First-principles data

YPd (Cmcm), (100) top surface, current along [001], single crystal with fully diffuse surfaces | r2SCAN + a Boltzmann size-effect model (remark: not checked against measurements; its bulk resistivity comes from a calculation that missed its lab check) | line resistivity at 295 K (5 nm CD, aspect ratio 1) 23.7 uOhm cm | line resistivity at 295 K (10 nm CD, aspect ratio 1) 17.1 uOhm cm | line resistivity at 295 K (20 nm CD, aspect ratio 1) 13.8 uOhm cm
bare (0001)-oriented α-Al2O3 substrate, ordered monolayer of the carboxylic acid C19H38O2 (R-COOH → RCOO* + H*, R = octadecyl, H* on a surface anion), 3.41 × 10¹⁴ molecules/cm², 2 per cell | r2SCAN+rVV10 on rev-vdW-DF2 geometries (remark: not checked against measurements) | reaction energy per molecule relative to the uncoated surface and gas-phase molecules (negative = favorable) -3.83 eV
bare TiN(100) surface, reaction SiMe3Cl → C3H8ClSi* + H* (by C-H scission, with the H going to the surface's N; SiMe3Cl = chlorotrimethylsilane), 1.16 nm² surface unit cell, gas-phase pressure of 10 Pa | transition-state theory on rev-vdW-DF2//r2SCAN+rVV10 (remark: this method missed its lab check on sticking probabilities; its electronic state is in doubt; with estimated vibrations) | decadic logarithm of the rate coefficient in s⁻¹ for reaction out of the adsorbed state at 250 °C 2.6
pristine Cu(100), recoil ejection of Cu from the surface, outward impulse perpendicular to the surface on the uppermost Cu atom with 8 Cu–Cu bonds to the slab, recoil energy 5.133 eV, 0 K cell of area 1.01 nm², single simulation | r2SCAN molecular dynamics (remark: may be off, as the trajectory didn't conserve energy well) | upward displacement of the Cu atom at 14.52 fs 0.56 Å | upward displacement of the Cu atom at 26.84 fs 1.01 Å | upward displacement of the Cu atom at 43.21 fs 1.54 Å | upward displacement of the Cu atom at 61.96 fs 2.08 Å | upward displacement of the Cu atom at 80.26 fs 2.52 Å | upward displacement of the Cu atom at 106.56 fs 3.05 Å
amorphous In-Ga-Zn oxide (In:Ga:Zn = 10:1:1), In atom (bonded to 6 O; 3.65 Å from the defect) at interstitial H (charge -1; as H on metal; nearest metals In at 1.8 Å, In at 2.1 Å, Ga at 2.9 Å, In at 3.6 Å and In at 3.7 Å) | r2SCAN (remark: such values missed their lab check, which had only other elements; a learned potential made the glass; usually not the lowest form at this charge; the sign means little, as η is near 1) | ¹¹⁵In NMR quadrupolar coupling parameter C_Q 72 MHz | quadrupolar asymmetry parameter η_Q 0.96
interstitial H near the interface of HfO2 on In-terminated InP(001), 0.1 Å into the amorphous HfO2 from interface 2, the lower cation-terminated (001) face of InP against HfO2, bonded to 1 O at charge +1, bonded to 1 O at charge -1, Fermi level at the VBM of InP, against H2 molecules | r2SCAN (remark: one site in one model; not checked against measurements) | formation energy (q = +1) -1.21 eV
pristine Si(100) in the p(2×2) buckled-dimer reconstruction after an uptake of 6.8 F atoms nm⁻², recoil ejection of SiF from the surface, SiF group with 3 Si–Si bonds to the solid and its Si at 1.51 Å below the outermost atom, launched as a whole with 8.498 eV along the outward normal, 1.18 nm² surface cell, T = 0 K, single trajectory | r2SCAN molecular dynamics | sum of the sphere-projected local magnetic moments on the SiF at 102.99 fs 0.15 μ_B | sum of the sphere-projected local magnetic moments on the SiF at 125.84 fs 0.19 μ_B
reaction Al(EtCp)Cl* → Al(EtCp)* + Cl* on Al/Ir-terminated IrAl(110) | harmonic transition-state theory on RPBE//rev-vdW-DF2 | base-10 logarithm of the forward reaction rate constant in s⁻¹ at 200 °C -4.0 | base-10 logarithm of the forward reaction rate constant in s⁻¹ at 300 °C -1.2 | base-10 logarithm of the forward reaction rate constant in s⁻¹ at 400 °C 0.7 | base-10 logarithm of the per-site reverse rate constant in s⁻¹ at 300 °C and unit coverages -1.1
baddeleyite-type hafnia, Fe on the Hf site, RTA at 300 K, q = -1, S = 5/2, n_def = 1×10²⁰ cm⁻³, without phonon–carrier scattering | PBEsol (partly with r2SCAN force constants) + T-matrix and Boltzmann transport (remark: the same calculation in r2SCAN missed its lab check on dopants that give free carriers; the defect's scattering is probably a little low; leaves out scattering by the defect's spin or reorientation; the host's anharmonic force constants fit less well than usual) | frequency up to which the spectral thermal conductivity integrates to 50% of κ_lat 2.2 THz | phonon mean free path Λ corresponding to a normalized cumulative thermal conductivity of 50% 38 nm
adsorbed CH on the Si-terminated (011) facet of IrSi (axes chosen so that b < a < c) | r2SCAN+rVV10//rev-vdW-DF2 (remark: the same calculation in rev-vdW-DF2 missed its lab check) | E_form using CH4 gas and H2 gas as references 1.93 eV
amorphous In-Ga oxide (In:Ga = 1:5), O atom (bonded to 2 In and 2 Ga at 1.97 to 2.22 Å), defect-free, quenched sample 2 | HSE06 on r2SCAN geometries (remark: such values missed their lab check; a learned potential made the glass) | nuclear quadrupole coupling constant C_Q of ¹⁷O 1.87 MHz
the gas-phase dissociative ionization e⁻ + SnH2F → SnH2⁺ (as loosely held pieces) + F + 2 e⁻ | r2SCAN-D4//ωB97X-D3(BJ) (remark: not checked against measurements) | 0 K thermochemical threshold energy 11.88 eV
molybdenum (Mo) (Im-3m), Ti_Mo-C_i pair, supercell size: 108 sites | PBEsol on rescaled r2SCAN geometries (remark: not checked against measurements; the interaction reaches far, so further shells and periodic images may matter; only an order of magnitude, with no vibrational entropy) | log₁₀ K_eq for the pairing reaction X + Y ⇌ XY at 100 °C (dilute limit, concentrations normalized per host atom) 4.0 | log₁₀ K_eq for the pairing reaction X + Y ⇌ XY at 400 °C (dilute limit, concentrations normalized per host atom) 2.5
pair of neutral K and Ir atoms in vacuum, head-on approach along the lowest potential curve found, at the stated c.m. energy | scalar-relativistic PBE0 (remark: not checked against measurements; lacks spin-orbit coupling, which matters here) | classical turning point at 1 eV 1.900 Å | classical turning point at 3 eV 1.750 Å | classical turning point at 10 eV 1.540 Å | classical turning point at 30 eV 1.327 Å | classical turning point at 100 eV 1.071 Å
reaction WH2Cp2* → WH2(cyclo[CCHCHCHCH])(Cp)* + H* on W(110) | r2SCAN+rVV10//rev-vdW-DF2 (remark: this method puts whole depositions too far uphill) | reaction energy E_rxn, non-interacting separate adsorbates -0.90 eV
gas-phase reaction SeMe(vinyl) → SeMe + vinyl | a collision-limit estimate on ωB97M-V//PBE0-D3(BJ) (remark: not checked against measurements) | upper-limit estimate of log10(k_∞ / s⁻¹) at T = 200 °C -14.6 | upper-limit estimate of log10(k_∞ / s⁻¹) at T = 300 °C -8.8 | upper-limit estimate of log10(k_∞ / s⁻¹) at T = 400 °C -4.8
amorphous InGaZnO4 of low density (5.53 g/cm³), O atom (neighbours Ga at 1.98 Å (which has 4 O), Zn at 2.01 Å (4 O), In at 2.09 Å (5 O), Zn at 2.22 Å (5 O); 2.31 Å from the defect) at an O vacancy holding one H (charge -1; as H on metal; the missing O was bonded to 2 In and 1 Ga; nearest metals In at 1.4 Å, In at 2.1 Å, Ga at 2.7 Å, Ga at 3.2 Å and Zn at 3.2 Å) | HSE06 ΔSCF on r2SCAN geometries (remark: not checked against measurements; a learned potential made the glass; it may ionize in a larger cell; metals trap two of the electrons, and in HSE06 such forms are almost never as stable as charge +1; without the cell's charged background, about 0.2 eV higher per unit of positive charge) | O 1s core-level binding energy shift relative to the O average in the defect-free film -0.58 eV
t-phase HfO2 (P42/nmc) with 6.25 cation % Sr filled layer by layer into adjacent cation planes stacked along [010] of the polar phase and compensating vacancies at 3.12% of the O positions, Hf30Sr2O62 supercell, cell shape and volume relaxed to zero stress | HSE06 on r2SCAN+rVV10 geometries (remark: not checked against measurements; the tetragonal cell is distorted, and is tetragonal only on average) | calculated bandgap energy (counting any defect levels) 5.6 eV
adsorbed silver cluster of 6 atoms on clean distorted cubic TaN(100), energetically preferred 3D or upright adsorption geometry | PBEsol (remark: a soft, vacancy-free slab, unlike the real crystal) | minimum Ag–Ag distance within the cluster 2.67 Å | shortest bond length to surface N 2.48 Å | Bader net charge on the supported cluster (positive = electron-deficient) -0.77 e | net Hirshfeld spin moment of the cluster 0.0 μ_B | binding energy of the cluster to the surface, relative to the free cluster in the same frozen geometry (positive if bound) 4.80 eV
the reaction CNH2* → NH2* + C* on Ru/Si-terminated CsCl-type RuSi(110) | harmonic transition-state theory on rev-vdW-DF2 (remark: this method missed its lab check on barriers; the surface itself rearranges) | base-10 logarithm of the forward reaction rate constant in s⁻¹ at 200 °C -0.9 | base-10 logarithm of the forward reaction rate constant in s⁻¹ at 300 °C 1.6 | base-10 logarithm of the forward reaction rate constant in s⁻¹ at 400 °C 3.4
a free-standing (101) film of 6 cation layers cut from tetragonal (P42/nmc) HfO2, indexed on a 3.6 × 3.6 × 5.2 Å cell, bare, doped with 2 La for Hf and 1 O vacancy per 45 Å² cell, dopants in the middle layers | r2SCAN on r2SCAN+rVV10 geometries (remark: not checked against measurements; includes the doped film's leaving its phase) | solution energy (hexagonal La2O3 consumed, monoclinic HfO2 formed) -0.578 eV per La | magnitude of the doping-induced change in the vacuum-level step 0.48 eV
α-quartz SiO2(0001) with 9.7 geminal silanols per nm², C atom (in C8H26N4Sn; bonded to 3 H and N; one of 8 alike) of reacted Sn(NMe2)4 (turned into C8H26N4Sn (with H2 from the slab, on O)), coverage 0.70 per nm² | HSE06 ΔSCF on r2SCAN+rVV10 geometries (remark: its lab check passed, but had no case like this; other products may be lower) | C 1s binding energy (referenced to the vacuum level of the adsorbate-free surface, calibrated to one measured line) 291.66 eV
the reaction SiBr4* → SiBr3* + Br* on Si-terminated tetragonal MoSi2(112) | RPBE//rev-vdW-DF2 (remark: the reactant is unbound in this method, so this means little) | activation energy (E_a) relative to the adsorbed reactant state 0.53 eV
amorphous In-Ga-Zn oxide (In:Ga:Zn = 2:1:3), Zn atom (neighbours O at 1.87, 2.06 and 2.09 Å; H at 1.61 Å; nearest metal Zn at 2.70 Å; 1.61 Å from the defect) at interstitial H (charge -1; as H on metal; nearest metals Zn at 1.6 Å, Zn at 1.9 Å, Zn at 2.1 Å, Zn at 2.3 Å and Zn at 3.0 Å) | HSE06 on r2SCAN geometries (remark: such values missed their lab check; a learned potential made the glass; usually not the lowest form at this charge; the sign means little, as η is near 1) | QCC C_Q for Zn-67 39.2 MHz | quadrupolar asymmetry parameter η_Q 0.93